First-principles data

* monoclinic MoTaV₂O₈ [Cm]: r2SCAN (remark: doubtful: the cell and its end members may not have kept one structure) energy relative to the composition-weighted average of MoV₃O₈ and MoTa₃O₈ in their Cm forms -73.93 meV atom⁻¹